DFT results

| Formula | System | Method | Remark | Minimum segregation energy over all sites, relative to a substitutional site in bulk Cu (negative if bound) [eV] |
|---|---|---|---|---|
| Mg at the Cu(111)/3C-SiC(111) coincidence interface with Si-terminated SiC | solute coverage 1 atom per 0.72 nm², 13:9 coincidence cell, 13.9° rotation, SiC strained -1.4% and -1.4% | RPBE | not checked against measurements; an idealized interface, with no sites tried inside the SiC | -0.25 |
| In at the Cu/SiO₂ coincidence phase boundary, (111) plane of Cu against the O-terminated (0001) plane of α-quartz SiO₂ | solute coverage 1 atom per 0.66 nm², 4:1 coincidence cell, 0° rotation, SiO₂ strained 2.8% and 2.8% | DFT-r2SCAN | not checked against measurements; an idealized interface, with no sites tried inside the SiO2 | -0.91 |